Simulation summary

Q: What does DFT (LDA) give for Hf2Au (space group I4/mmm) (+1.5% biaxial strain in the (001) plane, other dimensions held)?
A: The DOS within ~0.2 eV of EF is 0.388 states/eV per atom and the average Fermi velocity is 4.647 10⁵ m/s.

Q: What does rev-vdW-DF2 give for ordered ZrS1.5Te0.5 (space group P3m1)?
A: The DOS within ~0.2 eV of EF is 0.540 states/eV per atom.